Simulation summary

| crystal | symmetry | functional | result |
|---|---|---|---|
| CaMg3Al2 | C2/m, No. 12 | DFT-r2SCAN | interband contribution to ε2 at 0.5 eV 68; interband contribution to ε2 at 0.75 eV 54; interband contribution to ε2 at 1 eV 59; interband contribution to ε2 at 1.25 eV 50; interband contribution to ε2 at 1.5 eV 39; interband contribution to ε2 at 2 eV 25 |
| Sc2VCo3 | P6_3/mmc, No. 194 | DFT-r2SCAN | interband contribution to ε2 at 3 eV 20; interband contribution to ε2 at 5 eV 7.6 |